| crystal | symmetry | method | formation enthalpy [eV per atom] |
|---|---|---|---|
| PtNi<sub>5</sub> | P-3m1, No. 164 | MACE-MPA-0 (machine-learned potential) | 0.04 |